Simulation summary

bare Mo(110), In atom (bonded to 4 Mo of the surface) of reacted InCl3 (split into In (on Mo) and 3 × Cl (on Mo)), coverage 0.89 per nm² by r2SCAN+rVV10 (remark: other products may be lower) => distance from In to the nearest surface Mo atom 2.79 angstrom, longest In–Mo bond length to the surface 3.15 angstrom, height above the topmost non-hydrogen atom of the adsorbate-free surface 2.3 angstrom